Calculated properties

orthorhombic Cu6GaGe (space group Pmm2, #25) | GGA-PBEsol | density of states within about 0.2 eV of the Fermi energy: 0.279 states/eV per atom
trigonal SnReS4 (space group P3m1, #156) | TPSS | density of states within about 0.2 eV of the Fermi energy: 0.402 states/eV per atom | near-E_F spin polarization: 77.90 % | largest local spin magnetic moment μ_spin: 0.798 μ_B
TaWNi6 (space group P-6m2), -2.4% biaxial strain in the (0001) plane | LAK | density of states within about 0.2 eV of the Fermi energy: 0.400 states/eV per atom
rhombohedral TiNbCSi (space group R3m, #160) | GGA-PBEsol | density of states within about 0.2 eV of the Fermi energy: 0.585 states/eV per atom | mean Fermi velocity ⟨v_F⟩: 4.244 10⁵ m/s
cubic Fe (elemental iron) (space group Im-3m, #229), initial structure: Fmmm | WC | density of states within about 0.2 eV of the Fermi energy: 0.943 states/eV per atom | mean Fermi velocity ⟨v_F⟩: 4.360 10⁵ m/s | near-E_F spin polarization: 38.99 % | largest local spin magnetic moment μ_spin: 2.052 μ_B; vs lab value: ordered moment = 2.2 μB (bcc, for Fe, 0 K, neutron diffraction)
PtPb4 (space group P4/nbm), -1.5% biaxial strain in the (100) plane | SCAN | density of states within about 0.2 eV of the Fermi energy: 0.442 states/eV per atom
GeTaCSn (space group P3m1), at 3 GPa | SCAN | density of states within about 0.2 eV of the Fermi energy: 0.602 states/eV per atom
rhombohedral ZrMoN2 (space group R-3m, #166), -0.75% biaxial strain parallel to (10-10) | GGA-PBE | density of states within about 0.2 eV of the Fermi energy: 0.551 states/eV per atom | mean Fermi velocity ⟨v_F⟩: 4.599 10⁵ m/s | average in-plane stress (σ_xx + σ_yy)/2 (tensile > 0): -2.819 GPa